r2SCAN+rVV10 gives tetrakis(ethylmethylamido)hafnium adsorbed on a full inhibitor layer of acetylacetone (enol) (bound by Hacac → C5H7O2* + ½ H2; 2.7 per nm²), less one molecule per cell, on clean (110) facet of W (surface cell area 1.48 nm²) (remark: not checked against measurements) a non-dissociative adsorption energy (negative if bound) of -1.07 eV. HSE06 ΔSCF on r2SCAN+rVV10 geometries gives a surface O atom (bonded to H, and to Si of the adsorbate; accepting an H bond from O, donating an H bond to O; 0.9 Å above the adsorbate-free surface's top heavy atom) beside reacted SiH2 (turned into H3OSi (with OH from the slab, on Si)) on (101)-oriented α-cristobalite SiO2 with a single-silanol surface concentration of 4.9 × 10¹⁴ cm⁻² (adsorption density 0.61 nm⁻²) (remark: its lab check passed, but had no case like this; other products may be lower) a BE(O 1s) relative to E_vac of the surface prior to adsorption (single-line experimental calibration) of 538.15 eV and an O 1s CLS relative to the substrate component of 0.20 eV. r²SCAN predicts that a H interstitial neighboring an O interstitial (H_i–O_i) in Si (silicon) (charge +1, Cs symmetry, local vibrational mode: the 3rd highest of 4, shared by the defect's O and H) has a mode kinetic energy fraction on the defect O of 0.53, a mode kinetic energy fraction on the defect H of 0.26, a kinetic energy fraction of the mode localized on a Si neighbor at 1.58 Å from the defect H of 0.15, a kinetic energy fraction of the mode localized on a Si neighbor at 1.66 Å from the defect O of 0.04 and a tilt of the defect O atom's oscillation direction away from ⟨111⟩ of 14 deg. HISS gives the O vacancy (V_O) in A-type lanthanum oxide (O site in a shell of 4 La, mean radius 2.39 Å, charge states +2 and +1 with net moments of 0 μB and 1 μB respectively, the +1 state being metastable) (remark: the host also self-traps holes; such values missed their lab check) an emission FWHM at 0 K for hole capture in charge state +1 of 0.45 eV.